Calculated properties

crystal, symmetry, functional, bulk modulus [GPa]
AgPd2Se3, "P-3m1, #164", r²SCAN+rVV10, 70